DFT results

Rb3Hg4F12 (Im-3, no. 204); r2SCAN meta-GGA; rubidium electric field gradient (Vzz): -2.70 ×10²¹ V/m²; Rb quadrupolar asymmetry parameter ηQ: 0.61; abs(CQ) for Rb: 8.71 MHz; highest zero-field quadrupole resonance frequency of the Rb nuclei: 4.61 MHz; fluorine electric field gradient (Vzz): 15.0 ×10²¹ V/m²; F quadrupolar asymmetry parameter ηQ: 0.04
CsZnCrCl6 (P312); r²SCAN+U+rVV10; cesium electric field gradient (Vzz): -9.43 ×10²¹ V/m²; Cs quadrupolar asymmetry parameter ηQ: 0.00; abs(CQ) for Cs: 0.782 MHz; highest zero-field quadrupole resonance frequency of the Cs nuclei: 0.168 MHz; zinc electric field gradient (Vzz): 0.42 ×10²¹ V/m²; Zn quadrupolar asymmetry parameter ηQ: 0.02
Sc3CrC3 (Cmcm, no. 63); r2SCAN meta-GGA; chromium electric field gradient (Vzz): -9.49 ×10²¹ V/m²; Cr quadrupolar asymmetry parameter ηQ: 0.93; abs(CQ) for Cr: 34.4 MHz; highest zero-field quadrupole resonance frequency of the Cr nuclei: 19.5 MHz
Sc2ZrAs (Cmcm, no. 63); r2SCAN meta-GGA; zirconium electric field gradient (Vzz): -8.27 ×10²¹ V/m²; Zr quadrupolar asymmetry parameter ηQ: 0.31; abs(CQ) for Zr: 35.2 MHz; highest zero-field quadrupole resonance frequency of the Zr nuclei: 10.4 MHz; arsenic electric field gradient (Vzz): -3.66 ×10²¹ V/m²; As quadrupolar asymmetry parameter ηQ: 0.00
SnAs3Te6 (P2_1/m, no. 11); r²SCAN+rVV10; tin electric field gradient (Vzz): 3.81 ×10²¹ V/m²; Sn quadrupolar asymmetry parameter ηQ: 0.16
ScNbFe2 (P4/mmm, no. 123); r2SCAN meta-GGA; scandium electric field gradient (Vzz): -1.00 ×10²¹ V/m²; Sc quadrupolar asymmetry parameter ηQ: 0.00; abs(CQ) for Sc: 5.30 MHz; highest zero-field quadrupole resonance frequency of the Sc nuclei: 1.14 MHz; niobium electric field gradient (Vzz): 4.49 ×10²¹ V/m²; Nb quadrupolar asymmetry parameter ηQ: 0.00
Tl2CrPu3O12 (C2/m, no. 12); r²SCAN+U; thallium electric field gradient (Vzz): -7.17 ×10²¹ V/m²; Tl quadrupolar asymmetry parameter ηQ: 0.28; chromium electric field gradient (Vzz): 4.81 ×10²¹ V/m²; Cr quadrupolar asymmetry parameter ηQ: 0.02; abs(CQ) for Cr: 17.5 MHz; highest zero-field quadrupole resonance frequency of the Cr nuclei: 8.73 MHz
Sc3Au2In (P4/mmm, no. 123); r2SCAN meta-GGA; indium electric field gradient (Vzz): -4.37 ×10²¹ V/m²; In quadrupolar asymmetry parameter ηQ: 0.00; abs(CQ) for In: 81.6 MHz; highest zero-field quadrupole resonance frequency of the In nuclei: 13.6 MHz
BaCuV2O7 (Pnma, no. 62); r²SCAN+U; barium electric field gradient (Vzz): -6.47 ×10²¹ V/m²; Ba quadrupolar asymmetry parameter ηQ: 0.68; abs(CQ) for Ba: 36.9 MHz; highest zero-field quadrupole resonance frequency of the Ba nuclei: 19.8 MHz; copper electric field gradient (Vzz): -19.9 ×10²¹ V/m²; Cu quadrupolar asymmetry parameter ηQ: 0.01
Sc3MgCu2 (P4/mmm, no. 123); r2SCAN meta-GGA; magnesium electric field gradient (Vzz): -0.52 ×10²¹ V/m²; Mg quadrupolar asymmetry parameter ηQ: 0.00; abs(CQ) for Mg: 2.52 MHz; highest zero-field quadrupole resonance frequency of the Mg nuclei: 0.757 MHz; copper electric field gradient (Vzz): 0.32 ×10²¹ V/m²; Cu quadrupolar asymmetry parameter ηQ: 0.00
CaGaAl (P-6m2); r2SCAN meta-GGA; calcium electric field gradient (Vzz): 0.66 ×10²¹ V/m²; Ca quadrupolar asymmetry parameter ηQ: 0.00; abs(CQ) for Ca: 0.655 MHz; highest zero-field quadrupole resonance frequency of the Ca nuclei: 0.140 MHz; gallium electric field gradient (Vzz): 8.95 ×10²¹ V/m²; Ga quadrupolar asymmetry parameter ηQ: 0.00
Sc3Al5O12 (Ia-3d, no. 230); r2SCAN meta-GGA; scandium electric field gradient (Vzz): -2.46 ×10²¹ V/m²; Sc quadrupolar asymmetry parameter ηQ: 0.93; abs(CQ) for Sc: 13.1 MHz; highest zero-field quadrupole resonance frequency of the Sc nuclei: 2.54 MHz; oxygen electric field gradient (Vzz): -1.11 ×10²¹ V/m²; O quadrupolar asymmetry parameter ηQ: 0.55
Ba6SbP2I3 (C2/m, no. 12); r²SCAN+rVV10; antimony electric field gradient (Vzz): 4.76 ×10²¹ V/m²; Sb quadrupolar asymmetry parameter ηQ: 0.04; abs(CQ) for Sb: 62.5 MHz; highest zero-field quadrupole resonance frequency of the Sb nuclei: 18.7 MHz; phosphorus electric field gradient (Vzz): 1.20 ×10²¹ V/m²; P quadrupolar asymmetry parameter ηQ: 0.03
AgNO2 (C2, no. 5); r²SCAN+rVV10; silver electric field gradient (Vzz): 13.4 ×10²¹ V/m²; Ag quadrupolar asymmetry parameter ηQ: 0.88; nitrogen electric field gradient (Vzz): -9.39 ×10²¹ V/m²; N quadrupolar asymmetry parameter ηQ: 0.19; abs(CQ) for N: 4.64 MHz; highest zero-field quadrupole resonance frequency of the N nuclei: 3.70 MHz
VRhPd (Cmcm); r2SCAN meta-GGA; vanadium electric field gradient (Vzz): 0.58 ×10²¹ V/m²; V quadrupolar asymmetry parameter ηQ: 0.14; abs(CQ) for V: 0.725 MHz; highest zero-field quadrupole resonance frequency of the V nuclei: 0.155 MHz; rhodium electric field gradient (Vzz): -2.45 ×10²¹ V/m²; Rh quadrupolar asymmetry parameter ηQ: 0.61
Ni4Rh5 (I4/mmm, no. 139); r2SCAN meta-GGA; nickel electric field gradient (Vzz): -0.94 ×10²¹ V/m²; Ni quadrupolar asymmetry parameter ηQ: 0.31; abs(CQ) for Ni: 3.69 MHz; highest zero-field quadrupole resonance frequency of the Ni nuclei: 1.87 MHz